DFT results

crystal; case; method; remark; lowest single-hop migration barrier of Cl, charge +1 [eV]
single Cl-for-O substitution in amorphous-phase In2O3; per-site values, averaged; HSE06 (relaxed in HSE06); "a learned potential made the glass; not checked against measurements; a lower hop is often missed; one hop doesn't show how mobile it is"; 1.10